We ran r2SCAN+rVV10, averaged at 300 K on NaSmSe2 in R-3m, No. 166 and found that its mean hole mass is 1.05 mₑ.
We ran DFT-PBEsol on Na3AsS4 in P-421c and found that its calculated least direct gap is 1.39 eV.
We ran DFT-r2SCAN on Y2Ag in I4/mmm, No. 139 and found that its formation energy is -0.19 eV per atom.
When In3Sb2Te3 in R-3m is calculated with r2SCAN+rVV10, the formation energy is -0.13 eV per atom.
We ran r2SCAN+rVV10 on CsHgCl3 in P3221 and found that its hole mass in the heaviest direction is 1.13 mₑ, its holes' distance to the next band at their edge is 0.70 eV, its electrons' least distance to the next band, among the states near their edge is 1.91 eV, its holes' least distance to the next band, among the states near their edge is 0.46 eV, its greatest mass of either carrier in any direction is 1.13 mₑ and its greater of the two carriers' density-of-states masses is 1.96 mₑ.
When Nb2O5 in C2, No. 5 is calculated with DFT-r2SCAN, the electronic permittivity is 4.78, the lowest optical vibration is 33 cm⁻¹, the highest vibration at Γ, with the longitudinal shift is 1025 cm⁻¹, the largest principal Born charge of Nb is 9.39 e and the largest principal refractive index is 2.24.
We ran DFT-r2SCAN on RbCaIrH6 in P3m1, No. 156 and found that its formation energy is -0.55 eV per atom.
We ran DFT-r2SCAN on WC-type RuB and found that its formation energy is -0.36 eV per atom.
We ran r2SCAN, of the electrons alone, at long wavelengths on Li6Zr4S11 in P-1 and found that its refractive index is 2.724 and its birefringence is 0.352.
We ran DFT-r2SCAN on CdZnGe2O6 in C2/c, No. 15 and found that its density is 5.84 g/cm³, its energy above competing phases is 13 meV/atom and its cohesive energy is 4.43 eV/atom.
We ran r2SCAN+rVV10 on hexagonal GaTe in P63/mmc, No. 194 and found that its electron effective mass is 0.27 electron masses.
When ZrPdBi in F-43m, No. 216 is calculated with r2SCAN+rVV10, the magnetic moment is 0.00 μB per atom.
We ran DFT-HSE06 on KTaSiS5 in P1, No. 1 and found that its calculated least direct gap is 1.96 eV and its calculated band gap with spin-orbit coupling is 1.94 eV.
We ran DFT-r2SCAN on Pt2AlTaO8 in Immm, No. 71 and found that its formation energy is -1.87 eV per atom.
When RbLiTeO3 in R3m is calculated with DFT-r2SCAN, the magnetic moment is 0.00 μB per atom.
We ran DFT-r2SCAN on Al2BP3O12 in C2 (remark: without LO-TO splitting) and found that its highest zone-center phonon is 1228 cm⁻¹.
We ran r2SCAN+rVV10 on Rb2PtSe2 in Immm, No. 71 and found that its volume is 28.7 Å³ per atom.
When RbTaB2O6 in Pmn21, No. 31 is calculated with DFT-r2SCAN, the volume is 14.0 Å³ per atom.
We ran a calculation of effective masses (r2SCAN on HSE06's structure, without spin-orbit coupling) on Zn2Sb3Br in C2/c, No. 15 and found that its hole mass in the lightest direction is 0.45 mₑ, its hole mass in the heaviest direction is 1.50 mₑ, its holes' distance to the next band at their edge is 0.14 eV, its electrons' least distance to the next band, among the states near their edge is 0.76 eV, its holes' least distance to the next band, among the states near their edge is 0.01 eV and its mean mass of the heavier carrier in r2SCAN is 0.76 mₑ.
We ran DFT-r2SCAN on PbSn(BO3)2 in R-3 and found that its hole mass in the heaviest direction is 2.35 mₑ, its holes' distance to the next band at their edge is 0.98 eV, its electrons' least distance to the next band, among the states near their edge is 1.59 eV and its holes' least distance to the next band, among the states near their edge is 0.62 eV.
We ran DFT-r2SCAN on K2PbSnO3 in R3m, No. 160 and found that its magnetic moment is 0.00 μB per atom.
We ran DFT-r2SCAN on TiCo3 in I4/mmm, No. 139 and found that its density is 7.88 g/cm³, its energy above competing phases is 75 meV/atom, its cohesive energy is 4.85 eV/atom and its states at Fermi level is 0.82 per eV per atom.
When Zr2N in I41/amd, No. 141 is calculated with DFT-r2SCAN, the density is 6.62 g/cm³, the energy above competing phases is 8 meV/atom and the states at Fermi level is 0.40 per eV per atom.
When NaIn3O2F6 in P-3m1, No. 164 is calculated with DFT-r2SCAN, the density is 4.86 g/cm³, the energy above competing phases is 60 meV/atom and the cohesive energy is 4.14 eV/atom.
We ran DFT-r2SCAN on Na3PO4 in Pnma, No. 62 (remark: without LO-TO splitting) and found that its highest zone-center phonon is 1091 cm⁻¹.
We ran the Bethe-Salpeter equation (on r2SCAN's bands) on cotunnite-type SnCl2 in Pnma and found that its binding energy of the lowest singlet exciton by the Bethe-Salpeter equation is 0.519 eV, its height of the first bright exciton above the lowest singlet is 106 meV, its total oscillator strength of the first bright exciton is 1.24 per nm³ and its height of the lowest singlet exciton above the lowest triplet is 395.5 meV.
We ran DFT-r2SCAN on Li2HfAs2 in P-3m1, No. 164 and found that its magnetic moment is 0.00 μB per atom.
When BaY3Zn4Se2 in R-3m, No. 166 is calculated with DFT-r2SCAN, the root-mean-square Fermi velocity is 4.10 10⁵ m/s and the ratio of the middle to the lowest plasma frequency is 1.9.
We ran self-consistent phonons (a learned potential corrected by r2SCAN, on DFT's structure as the potential relaxed it when warm) on ZnWN2 in P63/mmc, No. 194 (temperature: 300) and found that its lowest static frequency in the superlattice at 300 K by SCPH in a potential corrected to r2SCAN is 24 cm⁻¹, its static frequency of the softest mode that doubles the cell at 300 K by SCPH in a potential corrected to r2SCAN is 24 cm⁻¹, its static frequency of the lowest optical mode at Γ at 300 K by SCPH in a potential corrected to r2SCAN is 37 cm⁻¹, its anharmonicity σ at 300 K by SCPH in a potential corrected to r2SCAN is 0.16, its volume at 300 K by SCPH in a potential corrected to r2SCAN is 10.03 Å³ per atom and its vibrational free energy at 300 K by SCPH in a potential corrected to r2SCAN is 42.1 meV per atom.
When BaY2Bi4Te2 in P4mm is calculated with rev-vdW-DF2, the formation energy is -0.87 eV per atom.
When Na3VSe4 in I-43m, No. 217 is calculated with DFT-r2SCAN, the electron effective mass is 1.09 electron masses.
We ran r2SCAN+rVV10 on KLiAl2Sb2 in P-6m2, No. 187 and found that its calculated band gap is 0.38 eV.